Compound	Symmetry	System	Theory	Remark	Result	measured
C₁₀H₁₈Cu₂N₄O₁₀	P1̄, No. 2	(010) face, terminated by a half layer of H, with O, 2 H, a half layer of H and NO beneath	r2SCAN+rVV10	-	outward relaxation of surface H atoms relative to the slab center 0.25 Å	-
Ag1 O3 Te1	P2₁/m, No. 11	point defect V_O, site 4f at 0.26 0.06 0.72	DD-RSH-CAM	-	charge-state transition level (0/2-) referenced to the VBM 2.64 eV; charge-state transition level (0/2-) under the CBM 1.04 eV	-
LaBiCu2O2Se2	P4mm	N on Se's site, site 1a at 0 0 0.48	DD-RSH-CAM	-	charge-state transition level (0/-) referenced to the VBM 0.57 eV; charge-state transition level (0/-) under the CBM 0.74 eV	-
ordered Hf₀.₅Zr₀.₅O₂	P1̄, No. 2	point defect Al_Hf	r2SCAN with HSE06 band edges	-	number of unpaired electrons (q = +1) 0.00; number of unpaired electrons (q = 0) 1; number of unpaired electrons (q = -1) 0.00	-
Co1 Cr1 P1	Pnma, No. 62	-	r2SCAN	-	Co–P nearest-neighbor distance 2.20 Å; Cr–P nearest-neighbor distance 2.43 Å	-
C₆H₁₂N₂O₆P₂Zn₂	P2₁/c, No. 14	(101̄) face, H-terminated, with a half layer of C, N and OH beneath	r2SCAN+rVV10	-	occupied surface-state energy referenced to the valence band top 0.62 eV; lowest empty surface level below the bottom of the conduction band 2.49 eV; mean tensile surface stress (τ11 + τ22)/2 0.2 N/m	-
Mo2 O8 W1	P3̄m1, No. 164	-	r2SCAN+rVV10	-	net magnetic moment μ 0.00 μB per atom	-
α-alumina	-	Ca_Al-Zn_Al pair	HSE06	the host may rearrange around Ca_Al–Zn_Al(+1)	total magnetic moment in charge state +1 1 Bohr magnetons	-
Al1 K2 Li1 P2	Ibam, No. 72	(101) face, KP-terminated, with LiAl beneath, from the bulk band edges	r2SCAN	-	ionization potential 3.56 eV	-
6H-silicon carbide	P6₃mc, No. 186	point defect Cᵢ	r2SCAN with HSE06 band edges	-	charge-state transition level (2+/+) referenced to the VBM 1.16 eV; charge-state transition level (2+/+) under the CBM 1.76 eV	-
tetragonal rutile tin dioxide	-	Zn_Sn-Zn_Sn pair	r2SCAN	Zn_Sn–Zn_Sn(-4) may not be converged	lowest total energy found for defects 4.76 Å apart minus that of the nearest pair in the -4 charge state -0.53 eV	-
Cr1 Mn2 O5	P1̄, No. 2	(3̄22) face, Cr1 Mn2 O5-terminated, with Cr1 Mn2 O5 beneath	r2SCAN	-	E_surf 1.74 J m⁻²	-
Ba3 In1 N1	P1̄, No. 2	-	r2SCAN+rVV10	-	Ba–N nearest-neighbor distance 2.48 Å; nearest-neighbour spacing d(In–In) 2.90 Å	-
Li3P7	P212121	S on P's site, site 4a at 0.03 0.93 0.23	r2SCAN with HSE06 band edges	further charges may be stable	no-phonon line energy for hole trapping by the defect in charge state -1 1.42 eV; lattice reorganization energy λ (h⁺ capture, initial q = -1) 0.85 eV; average phonon energy ⟨ħω⟩ for hole trapping at a defect of charge -1 18 meV; lower bound on the Huang–Rhys factor S for hole capture in charge state -1 48.2; classical energy barrier for hole capture by multiphonon emission at charge -1 0.10 eV; photoluminescence peak energy for radiative recombination of a valence-band hole with the defect in charge state -1 0.57 eV	-
strontium indium sulfide	Fddd, No. 70	point defect V_S, site 32h at 0.0 0.09 0.5	r2SCAN+rVV10 with HSE06 band edges	further charges may be stable	charge-state transition level (2+/0) referenced to the VBM 1.52 eV; charge-state transition level (2+/0) under the CBM 1.70 eV; charge-state transition level (0/-) referenced to the VBM 2.97 eV; charge-state transition level (0/-) under the CBM 0.25 eV	-
fcc silver	Fm3̄m, No. 225	vacancy-assisted diffusion of substitutional Ru on Ag sites	r2SCAN	-	migration barrier in all three dimensions 1.06 eV; energy of the highest saddle point for an impurity jump 1.06 eV; Q (diffusion) 1.93 eV; vacancy formation energy 0.86 eV; solute–vacancy binding energy Eb (Eb > 0 for attraction) -0.01 eV	Ag (Fm-3m): activation energy of diffusion = 65.8 kcal/mol (for Ru)